DFT results

Q: What does HSE06 on r2SCAN+rVV10 geometries give for wurtzite-type AlN with strontium substituted on 8.33% and silicon on 8.33% of the cation sites (zero stress, single Al40Sr4Si4N48 SQS, homogeneous polarization switching via the nonpolar h-BN-like phase) (remark: not checked against measurements)?
A: The polarization reversal barrier is 313.9 meV per formula unit.